## amorphous indium zinc oxide (1:5 In:Zn) with one O replaced by N, O site originally coordinated by three Zn at 1.90, 1.91 and 1.92 Å and one In at 2.30 Å
HSE06 results
remark: a learned potential made the glass; not checked against measurements, and a related check on crystals missed; one site in one model; may include the glass's own relaxation
E(+1/-1) - E_VBM: 1.17 eV

## additional lanthanum atom in the amorphous Si3N4 matrix, ensemble mean over amorphous models, lowest-energy site in each
HSE06 on r2SCAN geometries results
remark: not checked against measurements; a learned potential made the glass; the guest binds to a flaw of the glass in some cells; charge or spin leaves the guest in some cells
E(+1/0) - E_VBM: 3.25 eV

## β-Si3N4, Al interstitial (Al_i)
G₀W₀@r2SCAN + r2SCAN relaxation energies results
remark: a lower state may be missing; the guest may have taken a host atom's site; the host's gap may be too narrow; not converged with the cell's size; not checked against measurements
E(+1/0) - E_VBM: 3.49 eV
E(0/-1) - E_VBM: 4.48 eV
E(-1/-3) - E_VBM: 5.44 eV

## 4H-SiC, Mn interstitial (Mn_i)
G₀W₀@r2SCAN + r2SCAN relaxation energies results
remark: a lower state may be missing; less sure for a partly filled d or f shell; the host's gap may be too narrow; not converged with the cell's size; not checked against measurements
E(+2/+1) - E_VBM: 1.01 eV

## rutile TiO2 [P42/mnm], vanadium (V, which isn't a vacancy) on Ti's site
r2SCAN with HSE06 band edges results
remark: less sure for a partly filled d or f shell; the host's gap is unsure; this method missed its lab check
E(+1/0) - E_VBM: 1.92 eV
E_CBM - E(+1/0): 1.46 eV
E(0/-1) - E_VBM: 2.32 eV
E_CBM - E(0/-1): 1.06 eV
E(-1/-2) - E_VBM: 2.87 eV
E_CBM - E(-1/-2): 0.51 eV

## Si2CN4 [Aea2], B on N's site, on the 8b site with 1 C neighbours at a mean 1.21 Å
r2SCAN with HSE06 band edges results
remark: the carriers may be the host's own; a charge may not be stable; the host's gap may be too narrow
E(-1/-2) - E_VBM: 4.91 eV
E_CBM - E(-1/-2): 0.86 eV

## Nb on W's site beside N on Se's site in free-standing monolayer 2H-WSe2
dielectric-dependent range-separated hybrid r2SCAN results
remark: such values missed their lab check
E(0/-1) - E_VBM: 1.06 eV
E_CBM - E(0/-1): 1.52 eV
(0/-1) transition level referenced to vacuum: -4.71 eV
E(-1/-2) - E_VBM: 2.07 eV
E_CBM - E(-1/-2): 0.51 eV
(-1/-2) transition level referenced to vacuum: -3.70 eV

## C on O's site in free-standing monolayer SnO
dielectric-dependent range-separated hybrid r2SCAN results
remark: such values missed their lab check
E(+2/+1) - E_VBM: 1.42 eV
E_CBM - E(+2/+1): 4.20 eV
(+2/+1) transition level referenced to vacuum: -5.63 eV
E(+1/0) - E_VBM: 1.95 eV
E_CBM - E(+1/0): 3.67 eV
(+1/0) transition level referenced to vacuum: -5.10 eV